Computed values

compound  symmetry  case  theory  result
chromium(VI) fluoride  R-3  (11-20) biaxial strain, ε = +0.75%  r²SCAN+rVV10  energy relative to the unstrained cell -0.236 meV/atom; mean in-plane stress, positive in tension 0.353 GPa
HfZrPt2Pd4  P4/mmm  under biaxial strain of +1.6% in the (110) plane, other dimensions fixed  DFT (r2SCAN)  energy relative to the unstrained cell 11.27 meV/atom; mean in-plane stress, positive in tension 6.770 GPa
Ag2SiSeTe2  Cmc21  under biaxial strain of +1.6% in the (100) plane, other dimensions fixed  PET-OMat-S+D3(BJ) (machine-learned potential)  energy relative to the unstrained cell 4.167 meV/atom; mean in-plane stress, positive in tension 1.489 GPa
Ti3C2Si  P63/mmc  +3% biaxial strain in the (10-10) plane, other dimensions held  PET-MAD-S 1.6 (machine-learned potential)  energy relative to the unstrained cell 27.74 meV/atom; mean in-plane stress, positive in tension 11.61 GPa
GaAl2P3  Cc  +2% strain along [100], no Poisson relaxation  SevenNet-0 (machine-learned potential)  energy relative to the unstrained cell 3.284 meV/atom; uniaxial stress, positive in tension 2.537 GPa
LaScAl2O6  P-3m1  [11-20] axis strained uniaxially by +0.5%  PET-OMat-S (machine-learned potential)  energy relative to the unstrained cell 0.110 meV/atom; uniaxial stress, positive in tension 0.589 GPa
Hf3CdC2  P63/mmc  (11-20) biaxial strain, ε = +1.6%  PET-OMAD-S (machine-learned potential)  energy relative to the unstrained cell 6.484 meV/atom; mean in-plane stress, positive in tension 4.041 GPa
Ba2HfSTe2Se  Immm  (010) biaxial strain, ε = +0.8%  DFT (r2SCAN)  energy relative to the unstrained cell 1.179 meV/atom; mean in-plane stress, positive in tension 0.778 GPa
Zr2Pd2InP  I-42d  (100) biaxial strain, ε = +1.5%  PET-MAD-S 1.6 (machine-learned potential)  energy relative to the unstrained cell 3.862 meV/atom; mean in-plane stress, positive in tension 2.105 GPa
double perovskite LiLa2NbO6  -  (001) biaxial strain, ε = -1.2%  SevenNet-0 (machine-learned potential)  energy relative to the unstrained cell 1.803 meV/atom; mean in-plane stress, positive in tension -1.825 GPa
BaIrO2  Cmcm  +1% biaxial strain in the (010) plane  PET-OMAD-S (machine-learned potential)  energy relative to the unstrained cell 1.611 meV/atom; mean in-plane stress, positive in tension 1.432 GPa
BaSrAgBi  F-43m  +1% biaxial strain in the (111) plane  PET-OMAD-S (machine-learned potential)  energy relative to the unstrained cell 1.141 meV/atom; mean in-plane stress, positive in tension 0.550 GPa